- WCu₃ [Pm-3m]: HSE06 D(E) averaged from about 0.2 eV below to about 0.2 eV above EF 0.500 states/eV per atom, spin polarisation of the electronic states near the Fermi level -55.14 %, maximum local spin moment 1.302 μB
- SrCaNCl [P6₃mc]: G0W0+BSE lowest direct exciton binding energy 0.667 eV, spectral position of the lowest-energy bright exciton 3.304 eV, refractive index at 589 nm including excitonic effects 2.165
- zinc-blende BeS [F-43m], +3% biaxial strain in the (001) plane, other dimensions held: r2SCAN wavenumber of the lowest-lying optical phonon at the Brillouin zone centre (negative if imaginary) 507.4 cm-1
- ordered Cd₀.₇₅Zn₀.₂₅Se [R3m]: BLYP (remark: doubtful: it includes the strain energy of another functional's geometry) ΔHf -0.66 eV/atom